First-principles data

We ran BLYP on cubic ordered Sn0.125Si0.875 [P-43m] and found that its calculated band gap is 0.42 eV.